DFT results

Compound	Symmetry	Method	Remark	Highest-frequency Γ mode without LO–TO splitting [1/cm]
Al2In2SbAs3	P-4m2	DFT-r2SCAN	without LO-TO splitting	354
Sc2C3N6	R-3c	DFT-HSE06	without LO-TO splitting	2319